First-principles data

| Formula | Case | Method | Remark | Integrated IR absorption intensity per cell, polarised along the surface normal [km/mol] |
|---|---|---|---|---|
| (101)-oriented alpha-cristobalite SiO2 with 4.9 Q3 Si-OH surface sites per nm² | band of the bend of OH bonded to Si (the lower in wavenumber of 2 such; one mode per cell) at the reacting site after the step Zn-O-H* + Hf(NMe2)4 → Zn-O-Hf(NMe2)3* + HNMe2 (earlier: ZnMe2 binds at O-H and loses Me as CH4, then H2O replaces the grafted group's Me with OH, releasing CH4), simulation cell of 1.6 nm² | DFT (PBEsol) | not checked against measurements; the product may have lower forms | 6.3 |